According to DFT-r2SCAN, Ti6AgBi2 in No. 189 has a d ln M/d ln V of 8.28 and a bulk modulus (K) of 102 GPa.

At the DFT-r2SCAN level, BiNiSe in No. 198 shows a wavelength of the reflectance dip of 630 nm and a R_min at the reflectivity dip of 51 %.

According to DFT-r2SCAN, Sr3Cu2P4 in No. 12 has a plasma energy ħω_p of 1.82 eV, a square root of the mean-square Fermi velocity of 4.81 ×10⁵ m/s, a product of resistivity and mean free path of 80.8 ×10⁻¹⁶ Ω m², a minimum plasma energy ħω_p of 0.76 eV, an ωp,max of 2.63 eV and a resistivity scaling figure of merit ρλ for the best axis of 47.1 ×10⁻¹⁶ Ω m².

At the r2SCAN+rVV10 shifted to the HSE06 gap level, Rb2TlAlSb2 in No. 72 shows a calculated energy difference ΔE (absorption onset minus band gap) of 0.81 eV, an absorption threshold for vertical transitions at α = 10 μm⁻¹ of 1.96 eV, an α_direct at λ = 589 nm of 30 per μm and a photovoltaic efficiency limit of a 0.5 μm film from direct optical transitions of 4.8 %.

According to DFT-r2SCAN, NbMnPd4 in C2/m has a DOS(EF) of 0.52 per eV per atom.

According to r2SCAN+rVV10, Rb2PtPo2 in Immm has an electric field gradient Vzz at Rb of 3.18 ×10²¹ V/m², an asymmetry parameter of the electric field gradient at Rb of 0.86, an absolute value of the nuclear quadrupole coupling constant of rubidium of 10.3 MHz, a highest Rb NQR frequency of 5.73 MHz, an electric field gradient Vzz at Po of -75.6 ×10²¹ V/m² and an asymmetry parameter of the electric field gradient at Po of 0.15.

At the DFT-r2SCAN level, AgCuOS in No. 11 shows an Ag-4d N(EF) per eV per Ag atom of 0.22, a Cu-3d N(EF) per eV per Cu atom of 0.55, an O-2p N(EF) per eV per O atom of 0.45 and a S-3p N(EF) per eV per S atom of 0.83.

According to DFT-r2SCAN, Mg4RhBi in No. 15 has a mass per unit volume of 4.62 g/cm³.